1. Ta(CH3)3Cl2 + SiH3 → Ta(CH3)3Cl + SiH3Cl (abstraction, gas phase): r2SCAN-D4//ωB97X-D3(BJ) (remark: the same calculation in ωB97M-V missed its lab check on transition metals' reaction enthalpies; strong spin-orbit coupling is left out) 298 K reaction enthalpy -13.2 kJ/mol
2. exchange reaction Al(CH3)2Cl(g) + Al(C2H5)3(g) → Al(C2H5)(CH3)Cl(g) + Al(C2H5)2(CH3)(g): PW6B95-D3(BJ)//ωB97X-D3(BJ) (remark: not checked against measurements) 298 K reaction enthalpy -1.2 kJ/mol
3. gas-phase reaction cyclo[C(CH2CH3)(SiI3)CHCHCHCH] → EtCp + SiI3: r2SCAN+rVV10//PBE0-D3(BJ) (remark: not checked against measurements) ΔH_298K of reaction 232.0 kJ/mol
4. gas-phase reaction Hf(CH3)2Cp2 + SiH3NHSiH3 → Hf(N(SiH3)2)(CH3)2Cp + CpH, second reactant: a molecular model of an imide bridge; surface modeled: silicon nitride: ωB97M-V//ωB97X-D3(BJ) (remark: not checked against measurements) 298 K reaction enthalpy 66.0 kJ/mol, ΔG_rxn (100 °C, 1 bar) 58.1 kJ/mol, ΔG_rxn (200 °C, 1 bar) 56.6 kJ/mol, ΔG_rxn (300 °C, 1 bar) 55.1 kJ/mol, ΔG_rxn (400 °C, 1 bar) 53.8 kJ/mol
5. the gas-phase reaction CH3CH(CH3)NC(CH3)NC(CH3)CH3 → CH3C(CH3)NC(CH3)N + CH3CHCH3: ωB97M(2)//PBE0-D3(BJ) (remark: not checked against measurements) ΔH_298K of reaction 329.9 kJ/mol
6. gas-phase ligand exchange Ru(EtCp)2 + AlCl3 → Ru(EtCp)Cl + Al(EtCp)Cl2: ωB97M-V//ωB97X-D3(BJ) (remark: not checked against measurements) 298 K reaction enthalpy 239.9 kJ/mol, ΔG_rxn (100 °C, 1 bar) 222.4 kJ/mol, ΔG_rxn (200 °C, 1 bar) 218.2 kJ/mol, ΔG_rxn (300 °C, 1 bar) 214.0 kJ/mol, ΔG_rxn (400 °C, 1 bar) 209.8 kJ/mol
7. the gas-phase ligand exchange InF3 + Si2H6 → InHF2 + SiH3SiH2F: PBE0-D3(BJ)//ωB97X-D3(BJ) (remark: not checked against measurements) 298 K reaction enthalpy -99.1 kJ/mol
8. gas-phase reaction TiCp(NMe2)3 + SiH4 → TiCpH(NMe2)2 + SiH3(NMe2): PBE0-D3(BJ) (remark: not checked against measurements) ΔH_298K for the reaction 33.1 kJ/mol, entropy change of the reaction at 298 K and 1 bar 35 J/(mol K)